First-principles data

At the RPBE//rev-vdW-DF2 level, CH3CH2O on Cp-precovered Ru(0001) (1.9 Cp/nm²) (1.59 nm² of surface per periodic cell) (remark: the same calculation in rev-vdW-DF2 missed its lab check on clean surfaces) shows a formation energy (against CH4(g), H2O(g) and H2(g)) of 2.17 eV. According to rev-vdW-DF2, CH3N adsorbate on the aluminum-terminated (001) face of θ-CuAl2 (remark: this method missed its lab check) has a formation energy (against CH4(g), NH3(g) and H2(g)) of -0.37 eV.